{"compound": "CrCa2F8", "space_group": "P-1", "method": "r2SCAN+U", "remark": "has imaginary modes; without LO-TO splitting", "highest optical phonon frequency at Γ [cm-1]": 682}
{"compound": "Ga2ZnSe3S", "space_group": "P1", "method": "r2SCAN", "remark": "without LO-TO splitting", "highest optical phonon frequency at Γ [cm-1]": 335}
{"compound": "beta-dicalcium silicate", "method": "r2SCAN", "remark": "without LO-TO splitting", "highest optical phonon frequency at Γ [cm-1]": 992}
{"compound": "V2Gd2O7", "space_group": "Fd-3m", "method": "r2SCAN+U", "remark": "has imaginary modes; without LO-TO splitting", "highest optical phonon frequency at Γ [cm-1]": 724}
{"compound": "TiMn3S6", "space_group": "R3", "method": "r2SCAN", "remark": "without LO-TO splitting", "highest optical phonon frequency at Γ [cm-1]": 328}
{"compound": "W3Te4Se2", "space_group": "P3m1", "method": "r2SCAN+rVV10", "remark": "without LO-TO splitting", "highest optical phonon frequency at Γ [cm-1]": 293}
{"compound": "NbAgTeO6", "space_group": "P-31c", "method": "r2SCAN", "remark": "has imaginary modes; without LO-TO splitting", "highest optical phonon frequency at Γ [cm-1]": 712}
{"compound": "AgPSe", "space_group": "Pnma", "method": "r2SCAN", "remark": "has imaginary modes; without LO-TO splitting", "highest optical phonon frequency at Γ [cm-1]": 428}
{"compound": "MgN2H6Br2", "space_group": "Pnma", "method": "r2SCAN+rVV10", "remark": "without LO-TO splitting", "highest optical phonon frequency at Γ [cm-1]": 3520}
{"compound": "Eu2GeS4", "space_group": "P21/m", "method": "r2SCAN", "remark": "has imaginary modes; without LO-TO splitting", "highest optical phonon frequency at Γ [cm-1]": 409}
{"compound": "CuCo2P2O8", "space_group": "P-1", "method": "r2SCAN+U", "remark": "without LO-TO splitting", "highest optical phonon frequency at Γ [cm-1]": 1088}
{"compound": "BiAlTeO6", "space_group": "P312", "method": "r2SCAN", "remark": "without LO-TO splitting", "highest optical phonon frequency at Γ [cm-1]": 720}